[vdW-DF2] 1,2,4-triazole adsorbed on bare Ru(0001), molecular adsorption, coverage 0.99 nm⁻² (remark: the same calculation in r2SCAN+rVV10 missed its lab check): adsorption energy E_ads (negative = exothermic) = -0.26 eV